| crystal | space group | system | method | remark | result |
|---|---|---|---|---|---|
| interstitial F solute at the symmetric Σ5 (210) grain boundary with tilt axis [001] in CsCl-structure NiAl | - | solute concentration per unit boundary area: 2.73 nm⁻² | r2SCAN + Landauer transport | this method missed its lab check on pure metals' clean boundaries; the solute changed the boundary's structure; may not be converged | solute-induced increase in specific grain boundary resistance 0.39 fΩ m²; resistance-area product 1.21 fΩ m²; electron reflection coefficient R (mean) 55.1 %; Landauer conductance per unit area 0.4566 ×10¹⁵ S/m² |
| N dangling bond (backed by two Si) near the interface of Si<sub>3</sub>N<sub>4</sub> on the polar faces of Al<sub>0.25</sub>Ga<sub>0.75</sub>N | - | 3.3 Å into the amorphous Si3N4 from interface 1, the metal face, (0001), of Al0.25Ga0.75N against Si3N4 | HSE06 | one site in one model; the defect moves or rebonds away from this site | M<sub>tot</sub> (spin) for charge state -1 0.00 Bohr magnetons; shortest bond distance from the N atom, to a neighbouring Si, charge state -1 1.707 Å; Q(N) from IAO analysis, charge state -1 -1.14 e |
| 2H-MoS2 | P63/mmc | Sc on Mo's site | r2SCAN+rVV10 with HSE06 band edges | this method missed its lab check on levels | ZPL energy for electron capture by the 0 charge state 1.30 eV; Franck–Condon shift for electron capture at charge 0 0.02 eV; emission FWHM at 300 K for electron capture in charge state 0 0.07 eV |
| peroxide-type STH defect (q = +2) in a-InGaZnO (In/Ga/Zn = 5/1/3) | - | on atoms within a few Å of an O site at the top of the valence band, originally bonded to Zn at 1.95 Å, Zn at 2.05 Å, In at 2.15 Å, In at 2.19 Å | r2SCAN | a learned potential made the glass; not checked against measurements, and a related check on crystals missed; one site in one model; the holes would rather be in the valence band | transition level (0/2+) below E<sub>c</sub> 1.31 eV; transition level (0/2+) above E<sub>v</sub> -0.13 eV |
| β-gallium oxide | C2/m, No. 12 | substitutional tin impurity at the gallium site, q = +1 defects on Ga(oct) sites at 1E20/cm³, excl. free-carrier scattering | HSE06 (partly with r2SCAN force constants) + T-matrix and Boltzmann transport | the same calculation in r2SCAN missed its lab check on dopants that give free carriers; the defect's scattering is probably a little low | mean phonon-defect scattering rate τ⁻¹ at a frequency of 1.5 THz 0.49 ns⁻¹; mean phonon-defect scattering rate τ⁻¹ at a frequency of 2 THz 2.3 ns⁻¹; mean phonon-defect scattering rate τ⁻¹ at a frequency of 3 THz 13 ns⁻¹; mean phonon-defect scattering rate τ⁻¹ at a frequency of 4 THz 38 ns⁻¹; mean phonon-defect scattering rate τ⁻¹ at a frequency of 6 THz 24 ns⁻¹ |
| gas-phase dissociation TiCl3(OPh)⁺ → TiCl3⁺ + OPh | - | - | ωB97M-V//ωB97X-D3(BJ) | not checked against measurements | energy of dissociation at 0 K 3.67 eV |
| neutral Ni atom interacting with a neutral Mo atom in vacuum | - | head-on approach along the lowest potential curve found, at the stated c.m. energy | scalar-relativistic CCSD(T) | not checked against measurements | r<sub>min</sub>(E = 10 eV) 1.451 Å; r<sub>min</sub>(E = 3000 eV) 0.4242 Å |
| theta-tantalum nitride | P-6m2, No. 187 | fluorine–vacancy complex (F<sub>N</sub>–Vac<sub>N</sub>), in the energetically most favorable arrangement on its migration route | RPBE | a rival form or path lies close; a doubtful electronic state; not checked against measurements | Ω<sub>rel</sub> 3.9 Å^3 |
| B_S defect in a free-standing 1T-HfS<sub>2</sub> monolayer | - | - | dielectric-dependent range-separated hybrid r2SCAN | such values missed their lab check | double donor level (+/2+) above E<sub>v</sub> 1.21 eV; double donor level (+/2+) below E<sub>c</sub> 1.85 eV; vacuum-aligned ε(+2/+1) -6.29 eV |
| SiH2F2 adsorbed on Mo(111) | - | - | detailed balance with unit sticking on rev-vdW-DF2 | this method missed its lab check on binding energies; some starts fell apart, so it may be short-lived | base-10 logarithm of the desorption rate constant in s⁻¹ at 200 °C 1.0; base-10 logarithm of the desorption rate constant in s⁻¹ at 300 °C 3.6; base-10 logarithm of the desorption rate constant in s⁻¹ at 400 °C 5.5 |
| neutral Pd atom interacting with a neutral Tl atom in vacuum | - | lowest state found, referenced to the free atoms | scalar-relativistic Hartree-Fock | not checked against measurements | potential energy of interaction with the atoms 0.4 Å apart 8291.9 eV; potential energy of interaction with the atoms 0.45 Å apart 5787.4 eV; potential energy of interaction with the atoms 0.5 Å apart 4166.9 eV; potential energy of interaction with the atoms 0.6 Å apart 2320.6 eV; potential energy of interaction with the atoms 0.7 Å apart 1342.4 eV; potential energy of interaction with the atoms 0.8 Å apart 794.2 eV |
| cleavage of the Si–N bond by aqueous HF<sub>2</sub>⁻ in the Si(CH<sub>3</sub>)(NH<sub>2</sub>)<sub>2</sub>-NHSiH<sub>3</sub> cluster model of SiCN | - | 3 additional explicit water molecules, 1 M etchant, associative mechanism | LC-ωPBE-D3(BJ)/SMD//B3LYP-D4 | this method missed its lab check | complexation free energy at 25 °C (reactant complex minus separated reactants) 18.1 kJ/mol; Gibbs free energy of the first transition state (Si-F bond formation) relative to the separated reactants at 25 °C 37.3 kJ/mol; G<sub>rel</sub> of the 1st intermediate (adduct, T = 25 °C, referenced to separated reactants) -21.4 kJ/mol; ΔG(separated reactants → adduct Int2) at 25 °C 52.6 kJ/mol; free energy of adduct intermediate IM3 with respect to the isolated reactants at 25 °C 12.0 kJ/mol; ΔG(TS4) vs. separated reactants (Si–N cleavage, 25 °C) 24.0 kJ/mol |
| HZO | Pc, No. 7 | silicon–hydrogen complex (Si<sub>Hf</sub>–H<sub>i</sub>), polar o-phase, Hf/Zr on alternating (001) planes, q = +1, defect point group C1 | RPBE at r2SCAN's lattice | the structure may be metastable in r2SCAN | H–O bond length at the defect 0.988 Å; H···A distance (A = nearest acceptor faced by the defect H, here O) 1.769 Å; average distance between the defect Si atom and 5 neighboring O atoms 1.828 Å |
| gas-phase dissociative electron attachment e⁻ + GeMe3(O2CH) → GeMe2(O2CH)⁻ (rearranged) + CH3 | - | - | PBE0-D3(BJ)//ωB97X-D3(BJ) | not checked against measurements | thermochemical reaction threshold ΔE(0 K) 1.38 eV |
| antiphase boundary on (1 0 0) with displacement vector 1/3[0 0 1] in C11b WSi2 | - | - | PBEsol | not checked against measurements | APB energy 2.234 J/m^2 |
| amorphous InGaZnO<sub>4</sub> | - | O atom (neighbours In at 2.11 Å (which has 5 O), In at 2.12 Å (5 O), In at 2.13 Å (5 O); 2.81 Å from the defect) at an O vacancy (charge 0; the missing O was bonded to 1 In, 1 Ga and 1 Zn; nearest metals Ga at 1.7 Å, Zn at 1.8 Å, In at 2.4 Å, Zn at 3.2 Å and In at 3.4 Å) | r2SCAN | such values missed their lab check; a learned potential made the glass | oxygen-17 quadrupolar coupling C_Q 5.96 MHz; quadrupolar asymmetry parameter η<sub>Q</sub> 0.46 |
| amorphous multicomponent oxide with In, Ga and Zn cations in a mole ratio of 3:1:1 | - | mean spectrum of 8 random O atoms, quenched sample no. 4, free of defects, convolved with a 1 eV broadening function, energies calibrated on the observed peak of ZnO | r2SCAN with a full core hole | not checked against measurements; a learned potential made the glass | O K-edge XAS peak cross-section (1st of 2 peaks) 0.89 Mb; O K-edge absorption cross section at the 2nd of 2 peaks 0.87 Mb |
| gaseous SiMe3(NiPr2) | - | name: (diisopropylamino)trimethylsilane | binary-encounter-Bethe (BEB) theory on Hartree-Fock orbitals with an ωB97M-V threshold | not checked against measurements | total ionization cross section at an incident electron energy of 50 eV 28.0 Å²; total ionization cross section at an incident electron energy of 70 eV 29.8 Å²; total ionization cross section at an incident electron energy of 100 eV 29.0 Å²; total ionization cross section at an incident electron energy of 200 eV 22.9 Å²; total ionization cross section at an incident electron energy of 500 eV 13.3 Å²; total ionization cross section at an incident electron energy of 1000 eV 8.05 Å² |
| gas-phase dissociation SnH(OMe)2⁻ → Sn(OMe)2⁻ + H | - | - | ωB97M-V//ωB97X-D3(BJ) | not checked against measurements | energy of dissociation at 0 K 2.82 eV |
| O interstitial in a monoclinic ZrO<sub>2</sub>(010) stack sandwiched between TiN(001) electrodes, with 5.5 more O atoms per nm² | - | in monoclinic ZrO<sub>2</sub>, 10.4 Å from the outermost electrode plane at interface 1, 9.2×10¹³ cm⁻² | LAK | one site in one model; the defect moves or rebonds away from this site | charge state adopted at the electrode's Fermi energy -2 e; defect-induced gain in Bader electrons of the electrode -0.71; q<sub>B</sub>(O), the net Bader charge -1.31 e |
| Al(CH3CH(CH2)CH3)3 adsorbed on Al-terminated γ-TiAl(110) | - | - | rev-vdW-DF2 | some starts fell apart, so it may be short-lived | zero-point energy change on adsorption (ΔZPE) 0.03 eV; net Bader charge of the adsorbate -0.69 e; adsorption-induced work function change at a coverage of one adsorbate per 1.83 nm² -0.27 eV; ω<sub>max</sub> of the adsorbate (harmonic) 3001 cm^-1 |
| an O vacancy near the interface of amorphous SiO2 on amorphous InGaZnO4 | - | 1.3 Å into the amorphous InGaZnO4 from interface 1, at a site bonded to 1 Ga + 2 In, Fermi level at the VBM of amorphous InGaZnO4, against O2 molecules | HISS | one site in one model; not converged with the cell's size; a lower structure may be missing; not checked against measurements | E<sub>f</sub> (q = +2) -2.66 eV |
| gaseous EtCOOH | - | name: propionic acid | binary-encounter-Bethe (BEB) theory on Hartree-Fock orbitals with an ωB97M-V threshold | - | maximum total electron-impact ionization cross section 9.66 Å² |
| ruthenium aluminide | Pm-3m, No. 221 | isolated 1.81 nm thick (111) slab, conduction along [1-21] at 300 K, 21 layers of atoms, each face ending in aluminum | PBEsol + non-self-consistent spin-orbit coupling on rescaled r2SCAN geometries | not checked against measurements | ballistic conductance per width G/W at -0.2 eV relative to the Fermi level 19.8 G₀/nm; ballistic conductance per width G/W at -0.1 eV relative to the Fermi level 19.9 G₀/nm; ballistic conductance per width G/W at +0.1 eV relative to the Fermi level 17.1 G₀/nm; ballistic conductance per width G/W at +0.2 eV relative to the Fermi level 15.8 G₀/nm |
| non-crystalline HfO<sub>2</sub> with 6.7 surface OH groups per square nanometer | - | (cyclopentadienyl)tris(dimethylamido)hafnium adsorbed on a full inhibitor layer of methanethiol (bound by MeSH + OH* → CH3S* + H2O; 3.3 per nm²), less one molecule per cell,, cell footprint 1.19 nm² | r2SCAN+rVV10 | one patch of a glass that a learned potential made | shortest N–H distance between the molecule and the surface (N in the molecule, H in the surface) 1.89 Å; h(Hf) of the precursor above the uppermost heavy atom of the unperturbed layer 0.6 Å; adsorbate net charge from Bader analysis 0.03 e |
| porous organosilicate glass (SiCOH) with two methyl groups to three Si (modelled as Si27C18O45H54) | - | one CO2 molecule, at one cell's lowest site, centred 2.5 Å from the nearest atom of the undisturbed glass, closest contact C to H 2.78 Å, at rest | r2SCAN+rVV10 | the glass is a bond-switching model | highest harmonic vibrational wavenumber of the guest in the rigid glass 2410 cm^-1; 2nd highest harmonic frequency of the guest (host atoms fixed) 1350 cm^-1; ω<sub>harm</sub> of the guest (3rd highest mode, fixed host) 640 cm^-1; 4th highest guest harmonic frequency in the frozen-host approximation 630 cm^-1; 5th highest guest harmonic frequency in the frozen-host approximation 110 cm^-1; 6th highest guest harmonic frequency in the frozen-host approximation 90 cm^-1 |
| amorphous Si<sub>3</sub>N<sub>4</sub> with surface densities of 4.3 NH<sub>2</sub> and 4.3 NH per nm² | - | reaction Mo(C6H6)2 → Mo(C6H6)* + C6H6 at a full inhibitor layer of acetylacetone (enol) (bound by Hacac + NH2* → C5H7O2* + NH3; 3.4 per nm²), less one molecule per cell,, at a gas pressure of 10 Pa, in a 1.16 nm² simulation cell | transition-state theory on r2SCAN+rVV10 | not checked against measurements; a structure isn't fully relaxed; an unconfirmed saddle; an upper limit; assumes that the by-product leaves freely; its edge-sharing tetrahedra may be unusually reactive; one patch of a glass that a learned potential made; the final products' energy is unknown; the slab has a lower form; with estimated vibrations | lg(r<sub>net</sub> / s⁻¹) per site, competing pathways excluded, T = 150 °C -22.1; lg(r<sub>net</sub> / s⁻¹) per site, competing pathways excluded, T = 250 °C -17.9; lg(r<sub>net</sub> / s⁻¹) per site, competing pathways excluded, T = 350 °C -15.1 |
| the gas-phase reaction Ru(C2H5)Cp(CO)2 + Si(O)(OSiH3)3 → Ru(CH3CH)Cp(CO)2 + Si(OH)(OSiH3)3 | - | second reactant: a molecular model of a non-bridging oxygen, which is an Si-O radical; surface modeled: silica | ωB97X-D3(BJ) | - | length of the first reactant's carbon–hydrogen bond undergoing reaction 1.10 Å; Mayer bond order (MBO) of the reactive C–H bond in the first reactant 0.95; Hirshfeld partial charge on the Ru atom of the first reactant 0.33 e; Hirshfeld charge of the reaction-site C atom in the first reactant -0.20 e |
| clean Ru(0001) | - | reaction Ti(NMe2)4 → Ti(NMe2)3* + NMe2* (Ti(NMe2)4 = tetrakis(dimethylamido)titanium), at a gas pressure of 10 Pa, in a 1.01 nm² simulation cell | transition-state theory on optB88-vdW//r2SCAN+rVV10 | r2SCAN+rVV10 missed its lab check on sticking probabilities; crowded by its periodic images; the product can fall back, so it assumes a further step that takes 1 s; with estimated vibrations | lg(r<sub>net</sub> / s⁻¹) per site, competing pathways excluded, T = 150 °C -3.6; lg(r<sub>net</sub> / s⁻¹) per site, competing pathways excluded, T = 250 °C -3.0; lg(r<sub>net</sub> / s⁻¹) per site, competing pathways excluded, T = 350 °C -2.6; lg(r<sub>net</sub> / s⁻¹) per site, competing pathways excluded, T = 450 °C -2.3 |
| amorphous In-Ga mixed oxide with a molar In-to-Ga ratio of 1:1 | - | O atom (bonded to 1 In and 2 Ga; 3.72 Å from the defect) at interstitial H (charge -1; as a hydroxyl; nearest metals Ga at 2.5 Å, In at 2.6 Å, Ga at 2.8 Å, In at 3.2 Å and In at 3.3 Å) | LAK on r2SCAN geometries | such values missed their lab check; a learned potential made the glass; metals trap two of the electrons, and in HSE06 such forms are almost never as stable as charge +1 | oxygen-17 quadrupolar coupling C_Q 5.40 MHz |
| BuPO3H2 adsorbed on amorphous SiO2 with 2.1 OSiMe3 and 2.1 OH per nm² | - | molecularly adsorbed at 0.69 per nm² | r2SCAN+rVV10 | one small patch, and a learned potential made the glass; the surface is metastable, as it has a lower form | net Bader charge of the adsorbate -0.01 e; shift in the local vacuum level above the surface upon adsorption -0.36 eV |
| hydrogenated amorphous silicon carbonitride (SiCN:H) with 39% H (modelled as Si36N22C28H54) | - | reaction Si-N + NH3 → Si-NH2 + H-N of one molecule with one Si-N bond, at one 1.72 Å bond picked as typical, with the attacked Si bonded to 2 N and 2 C, and the leaving N to 3 Si at angles of 113° and 121° to the bond, in the product | r2SCAN+rVV10 | the glass is a bond-switching model; other bonds change too; the attacked bond doesn't fully break | Bader charge on Si at the site of attack 2.94 e; net Bader charge on the departing N -1.94 e; net atomic charge of the molecule's N from Bader analysis -1.60 e; partial charge (Bader) on the transferred H 0.40 e |